DFT results

Na4 O6 Se1 Te1 (P3) by r2SCAN meta-GGA (remark: doubtful: it includes the strain energy of another functional's geometry) → alloy formation enthalpy from the P321 parent compounds Na2TeO3 and Na2SeO3 0.914 meV/atom